DFT results

According to B3LYP-D4/C-PCM with no outer waters, the aqueous [In(H3SiO4)2(H2O)5]⁺ ion (pentagonal bipyramidal, singlet, ligand bound by 2 O, protonated at O ×6; ligand, in any protonation state: silicate) has a shortest In–O bond distance to the ligand of 2.056 Å, a longest In–O ligand donor-atom distance of 2.072 Å, a shortest In–O(water) distance of 2.343 Å and a longest In–OH2 bond length of 2.420 Å.